Calculated properties

r2SCAN+rVV10 run on monoclinic TiSnS4 in C2/m, sheet, 3 ML finished: ionization potential = 6.7 eV
GGA-PBEsol run on cubic tungsten trioxide, nitrogen replacing oxygen (NO), site fraction 1/24 finished: net spin moment of the cell = 1.07 μB, largest spin moment on one atom = 0.263 μB
HSE06@PBE run on BeZnSTe in R3m, (11-20) surface, 5.9 Å film finished: electron affinity = 3.8 eV
GGA-PBE run on PtGa, (001) film, about 8 Å thick finished: theoretical band gap = 0.0 eV
r2SCAN+D3(BJ)-ATM run on S-phase MgCuAl2, lithium replacing magnesium (LiMg), site fraction 1/12 (remark: doubtful: it includes the strain energy of another functional's geometry) finished: substitution energy = 0.0 eV
GGA-PBE run on orthorhombic TaW2CN2 in Amm2 finished: volume = 11 Å³ per atom
GGA-PBEsol run on tetragonal Y2Sc2InN5 in I4mm finished: volume = 13 Å³ per atom
GGA-PBE run on zinc-blende gallium nitride in F-43m, sulfur replacing nitrogen (SN), site fraction 1/16 (remark: doubtful: it includes the strain energy of another functional's geometry) finished: substitution energy = 1.5 eV